Computed values

Q: What does r2SCAN give for a Zn atom (bonded to 5 O; 3.62 Å from the defect) at an O vacancy holding two H (charge 0; as two H on metals; the missing O was bonded to 3 In and 1 Ga; nearest metals Ga at 1.7 Å, In at 2.1 Å, In at 2.3 Å, In at 2.6 Å and Zn at 3.4 Å) in amorphous InGaZnO4 (a-InGaZnO4) (remark: such values missed their lab check; a learned potential made the glass)?
A: The electric quadrupole interaction constant C_Q(⁶⁷Zn) is 31.9 MHz and the EFG tensor asymmetry is 0.38.

Q: What does r2SCAN give for a Zn atom (bonded to 4 O at 1.91 to 2.01 Å) in amorphous InGaZnO_x (In/Ga/Zn molar ratio 1/3/2) (quenched sample no. 1, free of defects) (remark: such values missed their lab check; a learned potential made the glass)?
A: The electric quadrupole interaction constant C_Q(⁶⁷Zn) is 22.2 MHz and the EFG tensor asymmetry is 0.52.

Q: What does HSE06 on r²SCAN geometries give for a Zn atom (with a share of the trapped electrons; neighbours O at 1.90, 2.03 and 2.14 Å; nearest metal In at 2.45 Å; 2.64 Å from the defect) at interstitial H (charge -1; as a hydroxyl; nearest metals Ga at 2.5 Å, Zn at 2.6 Å, Zn at 2.6 Å, In at 2.6 Å and Zn at 2.7 Å) in amorphous InGaZnO_x (In/Ga/Zn molar ratio 1/1/4) (remark: such values missed their lab check; a learned potential made the glass; it may ionize in a larger cell; metals trap two of the electrons, and in HSE06 such forms are almost never as stable as charge +1)?
A: The electric quadrupole interaction constant C_Q(⁶⁷Zn) is -31.9 MHz and the EFG tensor asymmetry is 0.64.

Task: estimate the r2SCAN result for a Zn atom (bonded to 4 O; to 5 O without the defect; 2.56 Å from the defect) at an O vacancy (charge 0; the missing O was bonded to 2 In and 2 Zn; nearest metals In at 1.4 Å, Zn at 1.8 Å, Zn at 2.6 Å, In at 2.6 Å and Zn at 3.1 Å) in amorphous InGaZnO_x (In/Ga/Zn molar ratio 5/1/3) (remark: such values missed their lab check; a learned potential made the glass).
Answer: electric quadrupole interaction constant C_Q(⁶⁷Zn) 36.1 MHz and EFG tensor asymmetry 0.30

Q: What does HSE06 on r²SCAN geometries give for a Zn atom (bonded to 4 O; 2.55 Å from the defect) at an O vacancy holding two H (charge +2; as one H on metal and a hydroxyl; the missing O was bonded to 2 In and 1 Ga; nearest metals Ga at 1.7 Å, In at 2.1 Å, Zn at 3.2 Å, In at 3.3 Å and Zn at 3.4 Å) in amorphous InGaZnO_x (In/Ga/Zn molar ratio 5/1/6) (remark: such values missed their lab check; a learned potential made the glass)?
A: The electric quadrupole interaction constant C_Q(⁶⁷Zn) is 12.2 MHz.

Q: What does r2SCAN give for a Zn atom (bonded to 4 O at 1.89 to 2.05 Å) in amorphous In-Ga-Zn oxide (In:Ga:Zn = 2:2:1) (defect-free, quenched sample 2) (remark: such values missed their lab check; a learned potential made the glass)?
A: The electric quadrupole interaction constant C_Q(⁶⁷Zn) is -17.4 MHz and the EFG tensor asymmetry is 0.81.

Task: estimate the r2SCAN result for a Zn atom (bonded to 4 O at 1.91 to 2.12 Å) in amorphous InGaZnO_x (In/Ga/Zn molar ratio 1/3/6) (quenched sample no. 3, free of defects) (remark: such values missed their lab check; a learned potential made the glass).
Answer: electric quadrupole interaction constant C_Q(⁶⁷Zn) 33.2 MHz and EFG tensor asymmetry 0.83

Task: estimate the LAK on r²SCAN geometries result for a Zn atom (bonded to 3 O; to 4 O without the defect; 1.92 Å from the defect) at an O vacancy (charge 0; the missing O was bonded to 4 Zn; nearest metals Zn at 1.6 Å, Zn at 1.7 Å, Zn at 1.7 Å, Zn at 1.9 Å and Zn at 3.7 Å) in Ga-Zn-O in the amorphous phase (Ga:Zn at. ratio 1:5) (remark: such values missed their lab check; a learned potential made the glass).
Answer: electric quadrupole interaction constant C_Q(⁶⁷Zn) 20.5 MHz

Task: estimate the LAK on r²SCAN geometries result for a Zn atom (neighbours O at 1.90, 1.98, 2.02 and 2.06 Å; nearest metal Zn at 3.05 Å; 2.55 Å from the defect) at interstitial H (charge +1; as a hydroxyl; nearest metals Zn at 2.5 Å, Zn at 2.6 Å, In at 2.8 Å, Zn at 2.8 Å and Zn at 2.9 Å) in amorphous InGaZnO_x (In/Ga/Zn molar ratio 1/1/2) (remark: such values missed their lab check; a learned potential made the glass; the sign means little, as η is near 1).
Answer: electric quadrupole interaction constant C_Q(⁶⁷Zn) 16.1 MHz and EFG tensor asymmetry 0.89

Task: estimate the r2SCAN result for a Zn atom (bonded to 4 O; 3.18 Å from the defect) at an O vacancy (charge 0; the missing O was bonded to 2 In and 2 Zn; nearest metals Zn at 1.6 Å, In at 2.0 Å, Zn at 2.2 Å, In at 2.6 Å and Zn at 2.7 Å) in In-Zn-O in the amorphous phase (In:Zn at. ratio 1:3) (remark: such values missed their lab check; a learned potential made the glass; it may ionize in a larger cell).
Answer: electric quadrupole interaction constant C_Q(⁶⁷Zn) 15.8 MHz and EFG tensor asymmetry 0.08

Q: What does LAK on r²SCAN geometries give for a Zn atom (bonded to 4 O; 3.57 Å from the defect) at an O vacancy holding one H (charge +1; as H on metal; the missing O was bonded to 1 In and 2 Ga; nearest metals In at 1.9 Å, Ga at 2.4 Å, Ga at 2.7 Å, Zn at 3.2 Å and Zn at 3.3 Å) in amorphous InGaZnO_x (In/Ga/Zn molar ratio 2/1/1) (remark: such values missed their lab check; a learned potential made the glass; the sign means little, as η is near 1)?
A: The electric quadrupole interaction constant C_Q(⁶⁷Zn) is -21.2 MHz.

Q: What does HSE06 on r²SCAN geometries give for a Zn atom (bonded to 4 O at 1.92 to 2.00 Å) in amorphous InGaZnO_x (In/Ga/Zn molar ratio 1/4/1) (quenched sample no. 2, free of defects) (remark: such values missed their lab check; a learned potential made the glass)?
A: The electric quadrupole interaction constant C_Q(⁶⁷Zn) is -12.0 MHz.

Q: What does LAK on r²SCAN geometries give for a Zn atom (bonded to 5 O; 2.71 Å from the defect) at interstitial H (charge -1; as a hydroxyl; nearest metals Zn at 2.4 Å, Ga at 2.4 Å, Zn at 2.4 Å, Zn at 2.7 Å and Zn at 2.7 Å) in Ga-Zn-O in the amorphous phase (Ga:Zn at. ratio 1:2) (remark: such values missed their lab check; a learned potential made the glass; metals trap two of the electrons, and in HSE06 such forms are almost never as stable as charge +1)?
A: The electric quadrupole interaction constant C_Q(⁶⁷Zn) is 24.5 MHz.

Q: What does LAK on r²SCAN geometries give for a Zn atom (bonded to 4 O; 3.83 Å from the defect) at interstitial H (charge +1; as a hydroxyl; nearest metals In at 2.6 Å, In at 2.6 Å, In at 3.0 Å, Ga at 3.2 Å and In at 3.8 Å) in amorphous In-Ga-Zn oxide (In:Ga:Zn = 3:1:1) (remark: such values missed their lab check; a learned potential made the glass)?
A: The electric quadrupole interaction constant C_Q(⁶⁷Zn) is 33.1 MHz.

Task: estimate the LAK on r²SCAN geometries result for a Zn atom (neighbours O at 1.94, 2.01 and 2.04 Å; H at 1.67 Å; nearest metal Ga at 2.85 Å; 1.67 Å from the defect) at interstitial H (charge -1; as H on metal; nearest metals Zn at 1.7 Å, Ga at 1.9 Å, Ga at 2.5 Å, Ga at 2.8 Å and Zn at 3.1 Å) in amorphous InGaZnO_x (In/Ga/Zn molar ratio 1/2/1) (remark: such values missed their lab check; a learned potential made the glass; usually not the lowest form at this charge; includes a lasting rearrangement of the glass).
Answer: electric quadrupole interaction constant C_Q(⁶⁷Zn) 22.3 MHz and EFG tensor asymmetry 0.50

Task: estimate the r2SCAN result for a Zn atom (bonded to 4 O; 3.16 Å from the defect) at an O vacancy (charge +2; the missing O was bonded to 2 In and 2 Zn; nearest metals In at 1.8 Å, Zn at 2.2 Å, Zn at 2.5 Å, In at 2.9 Å and Zn at 3.2 Å) in In-Zn-O in the amorphous phase (In:Zn at. ratio 1:5) (remark: such values missed their lab check; a learned potential made the glass).
Answer: electric quadrupole interaction constant C_Q(⁶⁷Zn) 16.4 MHz and EFG tensor asymmetry 0.52

Task: estimate the r2SCAN result for a Zn atom (bonded to 4 O; to 5 O without the defect; 2.44 Å from the defect) at interstitial H (charge -1; as H on metal; nearest metals Ga at 1.8 Å, In at 2.0 Å, Zn at 2.4 Å, In at 2.5 Å and Ga at 2.8 Å) in amorphous InGaZnO_x (In/Ga/Zn molar ratio 3/2/1) (remark: such values missed their lab check; a learned potential made the glass; usually not the lowest form at this charge; includes a lasting rearrangement of the glass).
Answer: electric quadrupole interaction constant C_Q(⁶⁷Zn) -20.3 MHz and EFG tensor asymmetry 0.77

Q: What does r2SCAN give for a Zn atom (bonded to 4 O; 3.11 Å from the defect) at interstitial H (charge -1; as H on metal; nearest metals Zn at 1.6 Å, In at 2.1 Å, In at 2.3 Å, Zn at 2.6 Å and Zn at 3.1 Å) in amorphous In-Zn oxide (In:Zn = 1:1) (remark: such values missed their lab check; a learned potential made the glass; usually not the lowest form at this charge; includes a lasting rearrangement of the glass)?
A: The electric quadrupole interaction constant C_Q(⁶⁷Zn) is -24.7 MHz and the EFG tensor asymmetry is 0.35.

Q: What does HSE06 on r²SCAN geometries give for a Zn atom (bonded to 4 O; 3.47 Å from the defect) at interstitial H (charge -1; as a hydroxyl; nearest metals Zn at 2.5 Å, Zn at 2.5 Å, Zn at 2.7 Å, In at 2.9 Å and Zn at 3.1 Å) in In-Zn-O in the amorphous phase (In:Zn at. ratio 1:2) (remark: such values missed their lab check; a learned potential made the glass; it may ionize in a larger cell; metals trap two of the electrons, and in HSE06 such forms are almost never as stable as charge +1; includes a lasting rearrangement of the glass)?
A: The electric quadrupole interaction constant C_Q(⁶⁷Zn) is -12.1 MHz.

Task: estimate the r2SCAN result for a Zn atom (bonded to 4 O; to 5 O without the defect; 3.98 Å from the defect) at an O vacancy (charge +2; the missing O was bonded to 1 In, 1 Ga and 1 Zn; nearest metals Zn at 2.0 Å, Ga at 2.5 Å, In at 2.5 Å, Zn at 3.2 Å and Ga at 3.6 Å) in amorphous In-Ga-Zn oxide (In:Ga:Zn = 4:2:3) (remark: such values missed their lab check; a learned potential made the glass).
Answer: electric quadrupole interaction constant C_Q(⁶⁷Zn) 31.0 MHz and EFG tensor asymmetry 0.26

Task: estimate the HSE06 on r²SCAN geometries result for a Zn atom (bonded to 4 O; 4.00 Å from the defect) (the lower in coupling of 2 such) at an O vacancy (charge 0; the missing O was bonded to 3 Ga; nearest metals Ga at 1.4 Å, Ga at 1.6 Å, Ga at 2.3 Å, Ga at 3.4 Å and Zn at 3.4 Å) in Ga-Zn-O in the amorphous phase (Ga:Zn at. ratio 2:1) (remark: such values missed their lab check; a learned potential made the glass).
Answer: electric quadrupole interaction constant C_Q(⁶⁷Zn) -30.1 MHz